| formula | space group | case | theory | result | expt. |
|---|---|---|---|---|---|
| cesium copper manganese sulfide Cs₂CuMnS₄ | #70 | - | PBE | net magnetization 0.0 μB per atom | - |
| zirconium cobalt ruthenium boride Zr₂CoRu₅B₂ | #127 | - | r2SCAN | shear modulus μ 127 GPa; modulus of elasticity 326 GPa | - |
| lead aluminum sulfide PbAl₂S₄ | #97 | - | r2SCAN+rVV10 | net magnetization 0.0 μB per atom | - |
| titanium manganese cobalt antimonide Ti₂MnCo₃Sb₃ | #44 | - | PBE | V/N 17 Å³ per atom | - |
| Ba2V5O9 | P4/mmm | no spin | PBE | ρ 6.09 g/cm^3; energy of cohesion 6.13 eV atom⁻¹; DOS at the Fermi level 0.31 per eV per atom | - |
| strontium arsenide SrAs | #189 | - | r2SCAN | formation energy from the elements -1.3 eV atom⁻¹ | - |
| KAs₄O₆I | #191 | - | PBE | ρ 3.90 g/cm^3; energy relative to competing phases -28 meV/atom; energy of cohesion 4.01 eV atom⁻¹ | - |
| intermetallic ScIr₂In | #225 | - | r2SCAN | shear modulus μ 92 GPa; modulus of elasticity 239 GPa | - |
| YAlCl6 | P312 | - | r2SCANh | theoretical VBM–CBM gap 5.8 eV | - |
| manganese copper antimonide MnCuSb | #216 | - | PBE | ρ 7.06 g/cm^3; energy relative to competing phases 115 meV/atom; energy of cohesion 3.26 eV atom⁻¹; DOS at the Fermi level 0.16 per eV per atom | - |
| MgIn₂Po₄ | #74 | - | HSE06 | theoretical VBM–CBM gap 0.0 eV | - |
| potassium iron sulfide KFeS₂ | #15 | - | r2SCAN+rVV10 | ρ 2.74 g/cm^3; energy relative to competing phases -45 meV/atom; energy of cohesion 4.03 eV atom⁻¹ | density = 2.563 g/cm³ |
| platinum thorium oxide PtThO | #141 | - | HSE06 | theoretical VBM–CBM gap 0.0 eV | - |
| PdBrCl | #11 | - | r2SCAN+rVV10 | V/N 25 Å³ per atom | - |
| alpha-B₂O₃ | #152 | - | HSE06 | theoretical smallest direct gap 8.77 eV | - |
| KNa3Cl4 | Pm-3m | - | r2SCAN+rVV10 | formation energy from the elements -2.1 eV atom⁻¹ | - |